DFT results

| compound | space group | theory | result |
|---|---|---|---|
| (C6H10N2)(ClO4)2 | P-1 | r2SCAN+rVV10 | electron mass (along a) 1.7 m_e; electron mass (at 19° from b) 19 m_e |
| tetragonal SrCu2AlSe4 | No. 121 | DFT (r2SCAN) | reflectance (450 nm) 25 %; reflectance (550 nm) 18 %; reflectance (633 nm) 21 %; reflectance (650 nm) 20 % |
| rhombohedral K2LiAlF6 | No. 166 | DFT (r2SCAN) | formation energy -3.49 eV per atom |
| triclinic NaCu2UCl8 | No. 2 | r2SCAN+U | nearest neighbours (Cu–Cl) 2.24 Å; nearest neighbours (U–Cl) 2.58 Å; nearest neighbours (Na–Cl) 2.78 Å |
| hexagonal La5Si3P | No. 193 | DFT (r2SCAN) | wavelength (dip in reflectance) 740 nm; reflectance (dip in reflectance) 40 % |
| tetragonal Na7O2I3 | No. 139 | DFT (r2SCAN) | mean Bader charge (Na) 0.85 e; mean Bader charge (O) -1.62 e; mean Bader charge (I) -0.89 e |
| CaFeSnF6 | P42nm | r2SCAN+U | electron density of states mass 2.7 m_e; effective density of conduction states at 300 K 1.1e+20 per cm³; distance to the next conduction band of its spin 0.00 eV; distance to the conduction bottom of the other spin 0.02 eV; hole mass 17 m_e; hole density of states mass 8.1 m_e |
| NiP4O12 | C2/c | r2SCAN+U | elastic constant (C44) 37.9 GPa; elastic constant (C55) 30.3 GPa; elastic constant (C66) 39.0 GPa; elastic constant (C15) -15.5 GPa; elastic constant (C25) 1.3 GPa; elastic constant (C35) -6.5 GPa |